We ran DFT-r2SCAN on Ca3Au4Sn2 [C2/m] and found that its mean Bader charge on calcium atoms is 1.44 e, its mean Bader charge on gold atoms is -1.08 e and its mean Bader charge on tin atoms is 0.00 e.
When InBi3 [C222] is calculated with r²SCAN+rVV10, the mean Bader charge on indium atoms is 0.19 e and the mean Bader charge on bismuth atoms is -0.06 e.
When BaAu2Ga2Sn [P-3m1] is calculated with DFT-r2SCAN, the mean Bader charge on barium atoms is 1.27 e, the mean Bader charge on gold atoms is -1.00 e, the mean Bader charge on gallium atoms is 0.16 e and the mean Bader charge on tin atoms is 0.41 e.
We ran DFT-r2SCAN on Zr2Co2Al [Cmmm] and found that its mean Bader charge on zirconium atoms is 1.35 e, its mean Bader charge on cobalt atoms is -1.64 e and its mean Bader charge on aluminum atoms is 0.58 e.
We ran DFT-r2SCAN on La2HfRh3As4 [P-4m2] and found that its mean Bader charge on lanthanum atoms is 1.57 e, its mean Bader charge on hafnium atoms is 1.55 e, its mean Bader charge on rhodium atoms is -0.67 e and its mean Bader charge on arsenic atoms is -0.67 e.
We ran r²SCAN+rVV10 on LiH2F3 [Pnma] and found that its mean Bader charge on lithium atoms is 0.92 e, its mean Bader charge on hydrogen atoms is 0.75 e and its mean Bader charge on fluorine atoms is -0.81 e.
When Na3Ca2MoO6 [C2/m] is calculated with r²SCAN+U, the mean Bader charge on sodium atoms is 0.87 e, the mean Bader charge on calcium atoms is 1.53 e, the mean Bader charge on molybdenum atoms is 2.59 e and the mean Bader charge on oxygen atoms is -1.37 e.
We ran DFT-r2SCAN on SrIrZn2Ga [P4/mmm] and found that its mean Bader charge on strontium atoms is 1.42 e, its mean Bader charge on iridium atoms is -1.54 e, its mean Bader charge on zinc atoms is 0.03 e and its mean Bader charge on gallium atoms is 0.06 e.
We ran DFT-r2SCAN on CaHfNi2 [P4/mmm] and found that its mean Bader charge on calcium atoms is 1.26 e, its mean Bader charge on hafnium atoms is 1.43 e and its mean Bader charge on nickel atoms is -1.35 e.
When Na2CuRhCl6 [R3] is calculated with DFT-r2SCAN, the mean Bader charge on sodium atoms is 0.89 e, the mean Bader charge on copper atoms is 0.82 e, the mean Bader charge on rhodium atoms is 0.96 e and the mean Bader charge on chlorine atoms is -0.59 e.
We ran r²SCAN+U on Rb2PbPu3O12 [P-1] and found that its mean Bader charge on rubidium atoms is 0.91 e, its mean Bader charge on lead atoms is 1.51 e, its mean Bader charge on plutonium atoms is 2.76 e and its mean Bader charge on oxygen atoms is -0.97 e.
When Ti8MnPd3 [P4/mmm] is calculated with DFT-r2SCAN, the mean Bader charge on titanium atoms is 0.75 e, the mean Bader charge on manganese atoms is -1.13 e and the mean Bader charge on palladium atoms is -1.50 e.
When NbRh2Cu [P4/mmm] is calculated with DFT-r2SCAN, the mean Bader charge on niobium atoms is 1.43 e, the mean Bader charge on rhodium atoms is -0.70 e and the mean Bader charge on copper atoms is -0.04 e.
We ran r²SCAN+rVV10 on Gd(NO3)3·6H2O [P-1] and found that its mean Bader charge on nitrogen atoms is 0.89 e, its mean Bader charge on hydrogen atoms is 0.64 e, its mean Bader charge on gadolinium atoms is 2.30 e and its mean Bader charge on oxygen atoms is -0.84 e.
When PuOF (plutonium(III) oxyfluoride) [P4/nmm] is calculated with r²SCAN+U, the mean Bader charge on plutonium atoms is 2.18 e, the mean Bader charge on oxygen atoms is -1.35 e and the mean Bader charge on fluorine atoms is -0.83 e.
When TaNb5Ru6 [Immm] is calculated with DFT-r2SCAN, the mean Bader charge on tantalum atoms is 1.29 e, the mean Bader charge on niobium atoms is 1.09 e and the mean Bader charge on ruthenium atoms is -1.12 e.